First-principles data

| Formula | Space group | System | Functional | Remark | Result | experiment |
|---|---|---|---|---|---|---|
| triclinic BaCuO4 | P-1 | - | DFT (PBEsol) | doubtful | mean electronic dielectric constant ε∞ 7.134; polarization-averaged long-wavelength refractive index 2.671 | - |
| tetragonal BaO2 | I4/mmm | - | DFT (LDA) | - | mean electronic dielectric constant ε∞ 3.629; polarization-averaged long-wavelength refractive index 1.905; extraordinary minus ordinary refractive index 0.058 | refractive index = 1.775 (at 589 nm, middle principal value) |
| NaCa2CsCl6 | R3 | on the lattice of NaSr2CsCl6 | DFT (PBEsol) | - | mean electronic dielectric constant ε∞ 2.599; polarization-averaged long-wavelength refractive index 1.612; extraordinary minus ordinary refractive index -0.002 | - |
| tetragonal PbSe4Sr3 | P4/mmm | -0.5% biaxial strain in the (001) plane | DFT (PBEsol) | doubtful | mean electronic dielectric constant ε∞ 8.211; polarization-averaged long-wavelength refractive index 2.865 | - |
| monoclinic ordered CaSn0.5Ge0.5Se2 | P2/m | -2.25% biaxial strain in the (001) plane, other dimensions held | DFT (r2SCAN) | doubtful | mean electronic dielectric constant ε∞ 9.328; polarization-averaged long-wavelength refractive index 3.054 | - |
| CsCu2BiCl6 | R-3 | at 1 GPa | DFT (r2SCAN) | - | mean electronic dielectric constant ε∞ 3.381; polarization-averaged long-wavelength refractive index 1.839; extraordinary minus ordinary refractive index -0.294 | - |
| tetragonal ordered Zn0.5Cd0.5SiAs2 | I-4 | - | DFT (PBEsol) | doubtful | mean electronic dielectric constant ε∞ 13.73; lattice thermal conductivity at room temperature, averaged over x, y and z 9.723 W/(m·K); κ_lat ⊥ c at room temperature 10.07 W/(m·K); κL along the c axis at room temperature 9.021 W/(m·K); mean κ_lat of the monoisotopic crystal at room temperature 9.954 W/(m·K); polarization-averaged long-wavelength refractive index 3.706 | - |
| hexagonal KLuPo2 | P6_3/mmc | - | SG4 | doubtful | mean electronic dielectric constant ε∞ 8.524; polarization-averaged long-wavelength refractive index 2.920 | - |
| tetragonal BaFTe2Y | P4/mmm | - | DFT (PBEsol) | doubtful | mean electronic dielectric constant ε∞ 7.485; lattice thermal conductivity at room temperature, averaged over x, y and z 2.766 W/(m·K); κ_lat ⊥ c at room temperature 2.176 W/(m·K); κL along the c axis at room temperature 3.946 W/(m·K); mean κ_lat of the monoisotopic crystal at room temperature 2.775 W/(m·K); polarization-averaged long-wavelength refractive index 2.736 | - |
| monoclinic Br2Cs2FHRb2 | P2/m | - | r2SCAN+D3(BJ) | - | mean electronic dielectric constant ε∞ 2.499; polarization-averaged long-wavelength refractive index 1.581 | - |
| Ga6N5As | P31m | - | DFT (PBEsol) | doubtful | mean electronic dielectric constant ε∞ 7.575; lattice thermal conductivity at room temperature, averaged over x, y and z 48.32 W/(m·K); κ_lat ⊥ c at room temperature 46.47 W/(m·K); κL along the c axis at room temperature 52.02 W/(m·K); mean κ_lat of the monoisotopic crystal at room temperature 50.87 W/(m·K); polarization-averaged long-wavelength refractive index 2.752 | - |
| Al5As3Sb2 | Imm2 | - | DFT (PBEsol) | doubtful | mean electronic dielectric constant ε∞ 10.73; lattice thermal conductivity at room temperature, averaged over x, y and z 26.19 W/(m·K); mean κ_lat of the monoisotopic crystal at room temperature 26.46 W/(m·K); polarization-averaged long-wavelength refractive index 3.276 | - |
| tetragonal ordered BeS0.5Se0.5 | I-42d | at 8 GPa | PBEsol+D3(BJ)-ATM | - | mean electronic dielectric constant ε∞ 5.905; polarization-averaged long-wavelength refractive index 2.430; extraordinary minus ordinary refractive index 0.001 | - |
| tetragonal Cd2Hg2PbSe5 | I-4m2 | - | AK13 | doubtful | mean electronic dielectric constant ε∞ 7.068; polarization-averaged long-wavelength refractive index 2.659 | - |
| Sr2AuBiO6 | C2/m | +0.8% biaxial strain in the (010) plane | r2SCAN+D3(BJ)-ATM | - | mean electronic dielectric constant ε∞ 4.951; polarization-averaged long-wavelength refractive index 2.225 | - |
| hexagonal AsBeRb | P-6m2 | - | DFT (PBEsol) | doubtful | mean electronic dielectric constant ε∞ 7.135; polarization-averaged long-wavelength refractive index 2.671 | - |
| tetragonal AsCsSr | P4/nmm | - | DFT (PBEsol) | doubtful | mean electronic dielectric constant ε∞ 6.374; polarization-averaged long-wavelength refractive index 2.525 | - |
| Mg3HgTe4 | P-43m | - | DFT (r2SCAN) | - | mean electronic dielectric constant ε∞ 6.303; polarization-averaged long-wavelength refractive index 2.510; extraordinary minus ordinary refractive index 0.000 | - |
| orthorhombic ordered Sr0.25Ca0.75Te0.5S0.5 | Cmmm | +1.5% biaxial strain in the (001) plane | AK13 | - | mean electronic dielectric constant ε∞ 4.572; polarization-averaged long-wavelength refractive index 2.138 | - |
| Ca2In2O5 | I-42m | - | DFT (LDA) | - | mean electronic dielectric constant ε∞ 4.394; polarization-averaged long-wavelength refractive index 2.096; extraordinary minus ordinary refractive index 0.057 | - |
| Zn5SSe4 | R3m | +2.4% biaxial strain in the (11-20) plane, other dimensions held | DFT (PBEsol) | doubtful | mean electronic dielectric constant ε∞ 7.301; polarization-averaged long-wavelength refractive index 2.702 | - |
| tetragonal aluminium arsenate | I4_1/amd | - | r2SCAN+D3(BJ) | - | mean electronic dielectric constant ε∞ 3.466; polarization-averaged long-wavelength refractive index 1.862; extraordinary minus ordinary refractive index 0.171 | AlAsO4 (trigonal, P3121): refractive index = 1.596 (at 589.6 nm) |
| monoclinic Cl2HfI4K2 | C2/m | -2.4% uniaxial strain along [001] | DFT (PBEsol) | - | mean electronic dielectric constant ε∞ 4.048; polarization-averaged long-wavelength refractive index 2.012 | - |
| Ba2NF | R-3m | +1.6% biaxial strain in the (0001) plane | DFT (r2SCAN) | doubtful | mean electronic dielectric constant ε∞ 4.840; polarization-averaged long-wavelength refractive index 2.200 | - |
| monoclinic O8P2SrZr | C2/m | - | DFT (PBEsol) | - | mean electronic dielectric constant ε∞ 3.111; polarization-averaged long-wavelength refractive index 1.764 | - |
| triclinic ordered MgSn0.25Ge0.75N2 | P1 | - | DFT (r2SCAN) | - | mean electronic dielectric constant ε∞ 4.850; polarization-averaged long-wavelength refractive index 2.202 | - |
| monoclinic ordered Sr0.5Ca0.5SnS2 | P2/m | - | DFT (PBEsol) | doubtful | mean electronic dielectric constant ε∞ 8.436; polarization-averaged long-wavelength refractive index 2.905 | - |
| rhombohedral BiI6InRb2 | R3 | - | DFT (PBEsol) | doubtful | mean electronic dielectric constant ε∞ 7.374; polarization-averaged long-wavelength refractive index 2.716 | - |
| rhombohedral ordered In0.2Al0.8P0.8Sb0.2 | R3m | - | GAM | doubtful | mean electronic dielectric constant ε∞ 8.682; polarization-averaged long-wavelength refractive index 2.946 | - |
| monoclinic CuNbO3 | C2/m | +1.5% biaxial strain in the (100) plane | DFT (PBEsol) | doubtful | mean electronic dielectric constant ε∞ 6.329; polarization-averaged long-wavelength refractive index 2.516 | - |
| rhombohedral Ba4ClFN2 | R-3m | - | DFT (r2SCAN) | doubtful | mean electronic dielectric constant ε∞ 4.775; polarization-averaged long-wavelength refractive index 2.185 | - |
| orthorhombic FrHgLiSeTe | C222_1 | - | r2SCAN+D3(BJ) | doubtful | mean electronic dielectric constant ε∞ 6.231; polarization-averaged long-wavelength refractive index 2.496 | - |